scalar-relativistic LDA predicts that the isolated neutral C–Ar diatomic system (head-on approach along the lowest potential curve found, at the stated c.m. energy) (remark: not checked against measurements) has a distance of closest approach (at 1000 eV) of 0.3125 Å and a distance of closest approach (at 3000 eV) of 0.1835 Å.